First-principles data

PBEsol run on Hf4ZnGaO2 [P-6m2] finished: frequency of the lowest Γ-point optical mode (negative values denote imaginary frequencies) = 48.43 1/cm
r2SCAN run on CaBiS2Br [C2/m], +1% isotropic strain within the (010) plane finished: frequency of the lowest Γ-point optical mode (negative values denote imaginary frequencies) = 30.52 1/cm, mean clamped-ion dielectric constant = 5.522, n_avg (long-wavelength limit, mean over directions) = 2.350
PBEsol run on zinc-blende AlAs [F-43m], +4.5% shear strain between [001] and [110] finished: frequency of the lowest Γ-point optical mode (negative values denote imaginary frequencies) = 347.6 1/cm, orientation-averaged phonon thermal conductivity at 300 K = 70.00 W m-1 K-1, mean κ_lat of the monoisotopic crystal at T = 300 K = 70.00 W m-1 K-1 [experiment: unstrained AlAs (zincblende, F-43m): thermal conductivity 91 W/(m K) (298 K)]
PBEsol run on LiRbKAs [F-43m] finished: frequency of the lowest Γ-point optical mode (negative values denote imaginary frequencies) = -89.57 1/cm
PET-OMat-S (machine-learned potential) run on Hg2SiGePAs3 [P1] finished: frequency of the lowest Γ-point optical mode (negative values denote imaginary frequencies) = 27.69 1/cm
BEEF-vdW run on anti-CdCl2-type yttrium hypocarbide, +0.8% isotropic strain within the (0001) plane finished: frequency of the lowest Γ-point optical mode (negative values denote imaginary frequencies) = 125.4 1/cm
r2SCAN run on tetragonal perovskite lead(II) titanate finished: frequency of the lowest Γ-point optical mode (negative values denote imaginary frequencies) = 98.85 1/cm, mean clamped-ion dielectric constant = 5.935, n_avg (long-wavelength limit, mean over directions) = 2.436, extraordinary minus ordinary refractive index = -0.064 [experiment: electronic permittivity 7 (300 K), refractive index 2.75 (tetragonal, at 589 nm)]
r2SCAN run on Si2GeSn [Cm], -0.5% uniaxial strain parallel to [010] finished: frequency of the lowest Γ-point optical mode (negative values denote imaginary frequencies) = 31.76 1/cm
HSE06 run on Nb4Mn [I4/m], +3% isotropic strain within the (001) plane finished: frequency of the lowest Γ-point optical mode (negative values denote imaginary frequencies) = 149.8 1/cm
HSE06 run on ZnY2F8 [C2/m] finished: frequency of the lowest Γ-point optical mode (negative values denote imaginary frequencies) = 100.4 1/cm
r2SCAN run on CdHgZn2Se4 [Amm2] finished: frequency of the lowest Γ-point optical mode (negative values denote imaginary frequencies) = 23.89 1/cm, orientation-averaged phonon thermal conductivity at 300 K = 2.384 W m-1 K-1, mean κ_lat of the monoisotopic crystal at T = 300 K = 2.416 W m-1 K-1
PBEsol run on BaPb2F6 [Immm], under 10 GPa finished: frequency of the lowest Γ-point optical mode (negative values denote imaginary frequencies) = 63.93 1/cm, mean clamped-ion dielectric constant = 3.174, n_avg (long-wavelength limit, mean over directions) = 1.782